{"formula": "PbNa6O5", "sg": "I4mm", "xc": "DFT-r2SCAN", "computed VBM–CBM gap [eV]": 1.76}
{"formula": "Ni3Ca2Li3N3", "sg": "P-62m", "xc": "DFT-r2SCAN", "computed VBM–CBM gap [eV]": 0.00}
{"formula": "Ir3Sc4", "sg": "R-3", "xc": "DFT-r2SCAN", "computed VBM–CBM gap [eV]": 0.00}
{"formula": "cubic perovskite GaLaO3", "xc": "DD-r2SCANH with spin-orbit coupling", "computed VBM–CBM gap [eV]": 5.51, "lab value": "GaLaO3 (orthorhombic perovskite, Pnma): band gap 4.4 eV"}
{"formula": "ZnSe", "xc": "DFT-HSE06", "computed VBM–CBM gap [eV]": 2.42, "lab value": "band gap 2.71 eV (direct)"}
{"formula": "cubic ScF3", "xc": "DFT-HSE06", "computed VBM–CBM gap [eV]": 8.83}
{"formula": "FeCuLa2O6", "sg": "R-3", "xc": "DFT-r2SCAN", "computed VBM–CBM gap [eV]": 0.14}
{"formula": "orthorhombic GaFeO3", "sg": "Pna2_1", "xc": "DFT-HSE06", "computed VBM–CBM gap [eV]": 3.69, "lab value": "band gap 2.7 eV (approximate value, photocatalyst sample)"}
{"formula": "AsPO5", "sg": "P212121", "xc": "DFT-HSE06", "computed VBM–CBM gap [eV]": 4.54}
{"formula": "LiCuO", "sg": "I4/mmm", "xc": "r2SCANh", "computed VBM–CBM gap [eV]": 2.16}
{"formula": "ThTe2Br2", "sg": "C2/m", "xc": "r2SCAN+rVV10", "computed VBM–CBM gap [eV]": 0.37}
{"formula": "PbNi2Si", "sg": "P2_1/c", "case": "without spin polarization", "xc": "DFT-r2SCAN", "computed VBM–CBM gap [eV]": 0.00}